DFT results

CsLiHgTe2 (space group I-4m2), Sb atom occupying a Hg lattice site, 1 in 5 / BLYP (remark: doubtful: the moment doesn't fit the electron count, so bands are partly filled on this k-mesh) / computed widest gap in the density of states around E_F: 0.884 eV / computed gap between the highest occupied and lowest unoccupied levels: 0.000 eV
W4Mn (space group I4/m) / r2SCAN+rVV10 / magnetic moment: 0.40 μB/atom
ZrNi4P2 (space group P4_2/mnm) / HSE / computed bandgap energy: 0.00 eV
Sr3Ti2RhO9 (space group P-3m1), Fe atom occupying a Ti lattice site, 1 in 6 / r²SCAN (remark: doubtful: the run may have ended in a false, metastable or unconverged electronic or spin state) / substitution energy E_sub: 6.53 eV
RbAu2PSe4 (010) (space group I222), 4.0 Å film / HISS / valence band maximum below the vacuum level: 6.15 eV
Ca2Au3Zn4Al (space group P-4m2), neutral vacant Zn site (site 3 of 3), 30-atom cell, from the pure elements / r2SCAN+SOC (remark: doubtful: it includes the strain energy of another functional's geometry) / formation enthalpy: 0.80 eV
Ti5Ir6Zn (space group Immm), (001) surface, 18.5 Å film / r2SCAN+D3(BJ)-ATM / density of states within about 0.2 eV of the Fermi energy: 0.722 states/eV per atom
Fe3Al2B2 (space group Cmmm) / GGA-PBEsol / lattice constant a: 2.889 Å / b-axis lattice constant: 16.42 Å / unit-cell edge length c: 2.828 Å / density ρ: 6.019 g/cm^3 / mean NN distance: 2.099 Å / smallest interatomic separation: 1.744 Å
Zr2Sn (space group Pnma), neutral vacant Zr site (site 1 of 2), 24-atom cell, Zr-rich / r²SCAN / formation enthalpy: 2.27 eV
Pd3In2As (010) (space group Cmc2_1), 10.2 Å film / GGA-PBEsol / mean NN distance: 2.545 Å / vertical distance between the film's topmost and bottommost nuclei: 9.684 Å / smallest interatomic separation: 2.447 Å
Ca2AgAuAs2 (11-20) (space group P-6m2), 8.8 Å film / HSE12s / computed smallest direct gap: 1.064 eV
TiPd3Zn2 (space group P4/mmm), (110) surface, 8.1 Å film / BEEF-vdW / vacuum work function: 4.52 eV
Rb2HfClBr5 (space group I4mm), Te substituting for Br (5-fold site), 1 in 20 / r²SCAN / total magnetic moment per cell: 1 μ_B / maximum site-projected spin moment: 0.534 μ_B
Pb4Cd2S3Se3 (space group C2/m) / PET-OMat-S (machine-learned potential) / lowest zone-center optical phonon frequency (negative if imaginary): -47.52 1/cm
PdNi3GeSi (space group P3m1), (11-20) surface, 4.0 Å film / HSEsol (remark: doubtful: it includes the strain energy of another functional's geometry) / γ_surf: 1.93 J m-2
MgTiO3 (space group P-1), neutral O vacancy (next to 2 Mg and 2 Ti), 30-atom cell, from the pure elements / GGA-PBEsol / formation enthalpy: 6.03 eV